Simulation summary

[HSE06] ZnTe (zinc telluride) (space group F4̄3m), Al replacing Zn (AlZn) (remark: at or just beyond a band edge in HSE06): E(+/−) - E_VBM = 2.27 eV, E_CBM - E(+/−) = -0.03 eV
[r2SCAN] post-perovskite MgGeO3 (space group Cmcm), (001) surface, ending in half a plane of MgO over O: O surface-atom displacement along the outward normal, referenced to the slab center = 0.62 Å, Mg surface-atom displacement along the outward normal, referenced to the slab center = -0.87 Å
[HSE06] (010)-oriented Cs1 Te3 Tm1 Zn1 surface (space group Cmcm), top layer half a plane of Cs, then half a plane of Cs and 2 Te, from the bulk band edges (remark: 4f levels left out): CBM depth below vacuum = 0.7 eV
[r2SCAN] BaSbF5 (space group Pbcm), (100) surface, ending in 2 F over Sb, from the bulk band edges: CBM depth below vacuum = 2.1 eV
[r2SCAN with HSE06 band edges] SrSnO₃ (strontium stannate) (space group Imma), vacant Sr site (VSr) (remark: The perfect crystal gains by a distortion that a defect or a carrier set off in another calculation, so it is probably unstable at 0 K, and these numbers are for the undistorted form): emission FWHM at room temperature for electron capture in charge state -1 = 0.59 eV
[DD-RSH-CAM] C (carbon) (space group Fd3̄m), substitutional Br (BrC): E(3+/2+) - E_VBM = 0.62 eV, E_CBM - E(3+/2+) = 4.96 eV, E(2+/+) - E_VBM = 1.78 eV, E_CBM - E(2+/+) = 3.79 eV, E(+/0) - E_VBM = 3.21 eV, donor ionization energy (+/0) = 2.37 eV
[r2SCAN with HSE06 band edges] K1 P3 Zn4 (space group R3̄m), antisite Zn on the P sublattice (ZnP), 3b site (0, 0, 0.5) (remark: further charges may be stable): no. of unpaired electrons for defect charge 0 = 1, no. of unpaired electrons for defect charge -1 = 0.00
[HSE06] (101)-oriented Ag1 Cu1 In2 Te4 surface (space group I4̄), top layer Te, then In and Te, from the bulk band edges: ionization potential = 5.4 eV